Within HSE, a C$_{\mathrm{O}}$-F$_{\mathrm{O}}$ pair in baddeleyite-type hafnia (charge 0, spin 1/2, on the O site with 4 Hf at a mean 2.20 Å and the O site with 3 Hf at a mean 2.08 Å, about C1 symmetry, nucleus: Hf with 5 O at 2.02 to 2.27 Å, 1 C at 2.19 Å and 1 F at 2.34 Å, 2.19 Å from the atom with the most spin) (remark: this charge is never the stable one; the isotropic part lacks core polarization) is found to have a principal ¹⁷⁷Hf hyperfine value (smallest in size) of 22.7 MHz, a principal ¹⁷⁷Hf hyperfine value (middle in size) of 24.5 MHz and a principal ¹⁷⁷Hf hyperfine value (largest in size) of 38.6 MHz.